crystal, symmetry, system, method, remark, result
amorphous indium gallium zinc oxide with an atomic ratio of In:Ga:Zn = 3:1:2, -, "Zn atom (bonded to 3 O; to 4 O without the defect; 1.66 Å from the defect) at an O vacancy (charge 0; the missing O was bonded to 1 In and 2 Zn; nearest metals Zn at 1.7 Å, Zn at 1.8 Å, In at 1.8 Å, In at 3.2 Å and Ga at 3.5 Å)", HSE06 on r2SCAN geometries, such values missed their lab check; a learned potential made the glass, quadrupole coupling C_Q of ⁶⁷Zn -13.3 MHz
amorphous indium gallium zinc oxide with an atomic ratio of In:Ga:Zn = 3:1:1, -, "O atom (of a hydroxyl; neighbours Ga at 1.99 Å (which has 6 O), In at 2.21 Å (5 O), In at 2.51 Å (6 O); H at 0.982 Å; 0.98 Å from the defect) at interstitial H (charge +1; as a hydroxyl; nearest metals Ga at 2.4 Å, In at 2.6 Å, In at 2.7 Å, Zn at 2.8 Å and In at 3.0 Å)", r2SCAN with a full core hole, such values missed their lab check; a learned potential made the glass, shift of the onset of the O K-edge absorption (relative to the same atom without the defect) 1.93 eV; shift of the centroid of the O K-edge absorption (relative to the same atom without the defect) 0.79 eV
"CH3OH* on I-precovered Mo(321), 5.4 I nm⁻²", -, 1.11 nm² cell, rev-vdW-DF2, this method missed its lab check on clean surfaces, adsorption energy (negative if bound) -0.44 eV; change in adsorption energy from the clean surface (positive if weaker) 0.60 eV
short-circuited VN(111)/Al0.86Sc0.14N(0001)/VN(111) capacitor with a wurtzite film and V-terminated electrodes, -, "8 cation planes thick, ordered alloy with zigzag chains of the rarer cation, rock-salt VN strained to fit the film, abrupt single-domain model", PBEsol on r2SCAN+rVV10 geometries, the same calculation in HSE06 missed its lab check, electron barrier (interface that the polarization points away from) 0.94 eV; electron barrier (interface that the polarization points toward) 1.78 eV; hole barrier (interface that the polarization points away from) 2.49 eV; hole barrier (interface that the polarization points toward) 1.65 eV
hydroxylated α-Al2O3 (0001) facet with bridge-bonded OH at a surface concentration of 15.3/nm², -, "C atom (bonded to 2 H, O and C; one of 5 alike) of intact adsorbed Nb(OEt)5, coverage 0.73 per nm²", r2SCAN+rVV10, -, bond length C-H 1.10 Å; bond length C-O 1.41 Å; bond length C-C 1.52 Å; height above the adsorbate-free surface's top heavy atom 3.3 Å
(111) surface of TiN with a full NH overlayer where the next nitrogen layer would lie, -, "C atom (bonded to H and 2 C) of intact adsorbed hexafluoroacetylacetone (enol), coverage 1.08 per nm²", r2SCAN+rVV10, an idealized termination; a bond of the surface opens, bond length C-H 1.08 Å; shortest bond length C-C 1.35 Å; longest bond length C-C 1.45 Å; height above the adsorbate-free surface's top heavy atom 3.2 Å
rutile titania, -, "Ti-site Ru, charge 0, spin 1, about D2h symmetry, nucleus: Ti with 6 O at 1.91 to 1.99 Å, 3.59 Å from the atom with the most spin, mean of 4 alike", HSE06, hardly checked against measurements for such a metal, isotropic ⁴⁷Ti hyperfine coupling a -0.44 MHz; axial ⁴⁷Ti hyperfine coupling b (A∥ = a + 2b) -0.26 MHz
(0001)-oriented wurtzite Al0.67Sc0.33N between shorted (111)-oriented platinum electrodes, -, "8 cation planes thick, ordered alloy with zigzag chains of the rarer cation, fcc Pt strained to fit the film, abrupt single-domain model, with Nb in place of the metal of the electrode's first plane at its top interface, polarized toward the top interface", TASK on r2SCAN+rVV10 geometries, not checked against measurements; an electrode reconstructed, out-of-plane electric field in the film (negative if it opposes the polarization) -1.5 MV/cm
rock-salt magnesia, -, "complex of a Mg monovacancy and Mg-site Ti, in its lowest form at each charge", r²SCAN, the supercell may bias an open shell's anisotropy; not checked against measurements, "slope of the formation energy with tensile biaxial strain in the (001) plane (charge -1, Fermi level at the valence band top, minimum over orientations) -54 meV/%; slope of the formation energy with tensile biaxial strain in the (001) plane (charge -1, Fermi level at the valence band top, maximum over orientations) -19 meV/%; slope of the formation energy with tensile strain under uniaxial stress along [110] (charge -1, Fermi level at the valence band top, minimum over orientations) -25 meV/%; slope of the formation energy with tensile strain under uniaxial stress along [110] (charge -1, Fermi level at the valence band top, maximum over orientations) -6 meV/%"
(0001)-oriented β-Si3N4 covered by NH2 and NH species at respective areal densities of 6.0 and 6.0 per nm², -, "etch step (*N)SiF3 + H(g) → *N• + SiHF3(g) (H• breaking the last Si-N back bond, from the Si side; once the site has reacted with 2 HF), 1.50 nm² cell", HSE06-D3(BJ)//r2SCAN+rVV10, the saddle covers only a later part of the step, calculated gap of the thin slab with its surface states (at the transition state) 1.44 eV
(O2)_i in amorphous In–Ga–Zn–O (In:Ga:Zn = 2:1:2), -, -, HISS, "a learned potential made the glass; not checked against measurements, and a related check on crystals missed", standard deviation over sites beside voids of the transition level (0/-2) 0.30 eV; standard deviation over sites beside voids of the transition level (-1/-2) 0.46 eV
polar orthorhombic (Pca21) Hf0.5Zr0.5O2 with Mg on 6.25% of the cation sites and W on 6.25% of the cation sites, -, "stress-free, one quasi-random Hf14Zr14Mg2W2O64 cell, uniform polarization reversal through the tetragonal structure", PBEsol, the same calculation in r2SCAN+rVV10 missed its lab check; the tetragonal structure is distorted; real films switch at far lower fields, intrinsic coercive field from the path's steepest slope (forward) 12.0 MV/cm; intrinsic coercive field from the path's steepest slope (backward) 11.5 MV/cm
amorphous In-Zn-O with In:Zn = 2:1, -, "O atom (of a hydroxyl; neighbours Zn at 2.05 Å (which has 4 O), In at 2.21 Å (6 O), Zn at 2.30 Å (5 O); H at 0.996 Å; 1.0 Å from the defect) at interstitial H (charge +1; as a hydroxyl; nearest metals Zn at 2.4 Å, In at 2.7 Å, In at 2.7 Å, Zn at 2.8 Å and In at 2.9 Å), 1 eV broadening, energy scale calibrated to ZnO's measured peak", r2SCAN with a full core hole, not checked against measurements; a learned potential made the glass; includes a lasting rearrangement of the glass, peak cross-section of the O K-edge absorption (1st of 2 peaks) 1.10 Mb; peak cross-section of the O K-edge absorption (2nd of 2 peaks) 1.55 Mb
wurtzite cadmium selenide, "P6_3mc, hexagonal", Cd-site Pb, HSE06, -, "distance from the Pb atom to its nearest neighbour, Se (charge +2) 2.65 Å; displacement of the Pb atom from the lattice site (charge +2) 0.02 Å; distance from the Pb atom to its nearest neighbour, Se (charge +1) 2.77 Å; displacement of the Pb atom from the lattice site (charge +1) 0.03 Å"
(101) surface of α-cristobalite SiO2 with 4.9 Q³ silanols per nm², -, "reaction O-H* + W(NtBu)2(NMe2)2 → O-W(NtBu)(NHtBu)(NMe2)2* (addition across a double bond), 1.63 nm² cell", rev-vdW-DF2//r2SCAN+rVV10, not checked against measurements, "adsorption energy before reaction (negative if bound) -1.05 eV; reaction energy (from the separated reactants to the product) -1.32 eV; reaction energy (from the separated reactants to the product, at the best site found) -1.55 eV"
outward diffusion of C at the Al-terminated Al3Ta(110) surface, -, "1.4 C atoms/nm², from its most stable site up to 2.15 Å deep to that on the surface", BEEF-vdW + harmonic transition-state theory on rescaled rev-vdW-DF2 geometries and vibrations, not checked against measurements, log10 of the rate constant in s⁻¹ (200 °C) -5.5; log10 of the rate constant in s⁻¹ (300 °C) -2.2; log10 of the rate constant in s⁻¹ (400 °C) 0.1
single gas-phase pair of neutral Al and Os atoms, -, "lowest electronic state found, head-on collision, by centre-of-mass energy", scalar-relativistic CCSD(T), "not checked against measurements; lacks spin-orbit coupling, which matters here; a point of its curve is missing", distance of closest approach (at 1 eV) 1.786 Å; distance of closest approach (at 3 eV) 1.698 Å; distance of closest approach (at 10 eV) 1.529 Å
aqueous cleavage of the Si-H bond of Si-H on the dimer of a nine-atom cage cut from Si(100) and capped with H (a cluster model of silicon) by F⁻ with NH4⁺, -, "3 further explicit waters, etchant at 1 mol/L, its parts already together, an alternative to the lowest path found, direct path with no adduct", PBE0-D3(BJ)/SMD//B3LYP-D4, this method missed its lab check, Gibbs energy barrier at 25 °C (largest rise from the reactants or any minimum reached first) 118.9 kJ/mol
rutile stannic oxide, -, "Cu interstitial, charge +2, 1 unpaired electron", r²SCAN, -, on-site force constant of Cu (softest direction) 4.9 eV/Å²; on-site force constant of Cu (intermediate direction) 11.6 eV/Å²; on-site force constant of Cu (stiffest direction) 36.0 eV/Å²
the gas-phase protolysis Nb(N(CH3)2)5 + HCOOH → Nb(N(CH3)2)4(HCOO) + HN(CH3)2, -, -, ωB97M-V//ωB97X-D3(BJ), this method missed its lab check on transition metals' reaction enthalpies, reaction enthalpy at 298 K -98.6 kJ/mol; Gibbs energy of reaction at 100 °C and 1 bar -102.7 kJ/mol; Gibbs energy of reaction at 200 °C and 1 bar -103.6 kJ/mol; Gibbs energy of reaction at 300 °C and 1 bar -104.4 kJ/mol; Gibbs energy of reaction at 400 °C and 1 bar -105.2 kJ/mol
H-terminated Ge(110) (one H per surface Ge atom), -, "etch step (*Ge)(*GeH)2Ge(CH3) + HF(g) → (*Ge)(*GeH)GeF(CH3) + *GeH2 (HF breaking the Ge-Ge chain bond), 1.36 nm² cell", transition-state theory on HSE06-D3(BJ)//r2SCAN+rVV10, r2SCAN+rVV10 missed its lab check on barriers, "log10 of the rate of crossing the barrier in s⁻¹ (from the gas at 1 Torr, per free site, 25 °C) -32.8; log10 of the rate of crossing the barrier in s⁻¹ (from the gas at 1 Torr, per free site, 250 °C) -17.4; log10 of the rate of crossing the barrier in s⁻¹ (from the gas at 1 Torr, per free site, 600 °C) -9.1; log10 of the rate constant of crossing the barrier in s⁻¹ (from the adsorbed state, 25 °C) -26.2"
tungsten disilicide, "I4/mmm, tetragonal", "Cl interstitial, under 1 bar of Cl2, if no compound forms", PBEsol on rescaled r2SCAN geometries, not checked against measurements, log10 of the solubility in Cl atoms per host atom (100 °C) -115.0; log10 of the solubility in Cl atoms per host atom (400 °C) -65.9; log10 of the solubility in Cl atoms per host atom (800 °C) -43.1
amorphous indium gallium zinc oxide with an atomic ratio of In:Ga:Zn = 3:2:1, -, "H atom (of a hydroxyl; nearest O at 0.994 and 1.68 Å; its O has Ga at 2.02 Å (which has 5 O), In at 2.17 Å (6 O), In at 2.21 Å (6 O)) at interstitial H (charge +1; as a hydroxyl; nearest metals Ga at 2.4 Å, Ga at 2.6 Å, Ga at 2.6 Å, In at 2.6 Å and In at 2.9 Å)", r²SCAN, "such values missed their lab check, which had only other elements; a learned potential made the glass", quadrupole coupling C_Q of ²H 0.201 MHz; field-gradient asymmetry η 0.06
SiO2/GaN structure with polar interfaces, -, N atom (bonded to 1 Si at 1.89 Å and 3 Ga at 1.95 to 2.00 Å; bonded to the added Si; 1.3 Å into the GaN from the interface at the Ga face (0001) of GaN) at a Ga dangling bond (backed by three N) with Si in place of the Ga (charge 0; 0.6 Å into the GaN from the interface at the Ga face (0001) of GaN) in a stack, PBEsol ΔSCF on HSE06 geometries, atoms' shifts narrowly missed their lab check; one small model of the interface, core-level N 1s binding-energy shift (relative to the same atom without the defect) 0.15 eV; initial-state part of the N 1s shift (relative to the same atom without the defect) 0.26 eV; final-state (screening) part of the N 1s shift (relative to the same atom without the defect) -0.11 eV